4H hexagonal Ag, platinum substitutional (site 1 of 2), dopant: Pt, 25%; GGA-PBE; electronic density of states near the Fermi level (within about 0.4 eV) 0.349 states/eV per atom
In2NAs (space group No. 156), silicon on the nitrogen site (site 1 of 2), dopant: Si, 25%; r²SCAN+D3(BJ); electronic density of states near the Fermi level (within about 0.4 eV) 0.157 states/eV per atom